Calculated properties

PET-OMat-S (machine-learned potential) predicts that Ag1 V1 Zr1 in #129 (under 2.5 GPa) has a volume per atom of 17.7 Å3/atom.